Simulation summary

mBEEF gives the (110) surface of BiAsSe (Pnma) (5.2 Å film) (remark: doubtful: it includes the strain energy of another functional's geometry) a surface energy of 0.18 J/m2. PET-OMat-S (machine-learned potential) gives the (010) surface of Ag3MnF7 (#8) (3.5 Å film) a surface energy of 0.34 J/m2. SevenNet-0 (machine-learned potential) gives the (110) surface of MnNiSn (#216) (6.1 Å film) a surface energy of 1.10 J/m2. MACE-MPA-0 (machine-learned potential) gives the (001) surface of Ba2NbO4 (#139) (6.6 Å film) a surface energy of 0.33 J/m2. r2SCAN meta-GGA gives the (010) surface of PdAuAg4 (#12) (4.1 Å film) a surface energy of 1.16 J/m2. MACE-MPA-0 (machine-learned potential) gives the (110) surface of YIrGe (#62) (3.6 Å film) a surface energy of 1.51 J/m2. PET-OMAD-S (machine-learned potential) predicts that the (001) surface of Rh2Zn (#139) (16.4 Å film) has a surface energy of 2.77 J/m2. BEEF-vdW gives the (101) surface of MoPt (#123) (11.3 Å film) a surface energy of 2.22 J/m2. DFT (PBEsol) predicts that the (11-20) surface of Ba2AuP (#166) (4.6 Å film) has a surface energy of 0.52 J/m2. HSE06 hybrid DFT predicts that the (110) surface of CaV3O8 (#12) (14.0 Å film) (remark: doubtful: it includes the strain energy of another functional's geometry) has a surface energy of 1.01 J/m2. DFT (PBEsol) gives the (100) surface of NbW3Mo6 (#11) (14.9 Å film) a surface energy of 3.48 J/m2. DFT (PBEsol) predicts that the (100) surface of KNa2P (#59) (9.8 Å film) has a surface energy of 0.45 J/m2. HSE06 hybrid DFT predicts that the (110) surface of WMnFeAl (#216) (4.1 Å film) (remark: doubtful: it includes the strain energy of another functional's geometry) has a surface energy of 1.93 J/m2. DFT-LDA predicts that the (001) surface of Rh4Pt (#87) (7.6 Å film) (remark: doubtful: it includes the strain energy of another functional's geometry) has a surface energy of 2.93 J/m2. r2SCAN meta-GGA predicts that the (100) surface of K3OBr (#127) (14.5 Å film) has a surface energy of 0.30 J/m2. r2SCAN+SOC predicts that the (100) surface of TiCuGeSi (#129) (10.8 Å film) (remark: doubtful: it includes the strain energy of another functional's geometry) has a surface energy of 1.96 J/m2. r2SCAN+SOC predicts that the (11-20) surface of SrHfP2 (#160) (11.5 Å film) (remark: doubtful: it includes the strain energy of another functional's geometry) has a surface energy of 0.97 J/m2. DFT-LDA gives the (100) surface of FePdP (#129) (5.4 Å film) (remark: doubtful: it includes the strain energy of another functional's geometry) a surface energy of 2.26 J/m2. DFT-LDA predicts that the (100) surface of bismuth oxysulfide (#58) (5.7 Å film) (remark: doubtful: it includes the strain energy of another functional's geometry) has a surface energy of 0.73 J/m2. r2SCAN meta-GGA gives the (100) surface of Y2Pt2In3 (#12) (9.5 Å film) a surface energy of 1.17 J/m2. MACE-MPA-0 (machine-learned potential) predicts that the (100) surface of Rh4CoNi5 (#12) (12.8 Å film) has a surface energy of 2.26 J/m2. r2SCAN+D3(BJ) gives the (100) surface of CdZn4S5 (#44) (3.8 Å film) a surface energy of 0.56 J/m2. MS-B86bl predicts that the (11-20) surface of LuScO2 (R-3m) (5.2 Å film) (remark: doubtful: it includes the strain energy of another functional's geometry) has a surface energy of 1.14 J/m2. DFT (PBEsol) gives the (001) surface of BaIn (#63) (5.5 Å film) a surface energy of 0.48 J/m2.